At the r2SCAN+rVV10 level, an unsupported 5-cation-layer Hf<sub>0.5</sub>Zr<sub>0.5</sub>O<sub>2</sub> (111) slab cleaved from the monoclinic P21/c phase (Hf and Zr in alternate planes, bare) (remark: not checked against measurements) shows a surface stress along the cell's 7.29 Å edge (positive if tensile) of 4.60 N/m, a surface stress perpendicular to the cell's 7.29 Å edge (positive if tensile) of 1.90 N/m and a magnitude of the shear surface stress along the cell's 7.29 Å edge of 1.39 N/m.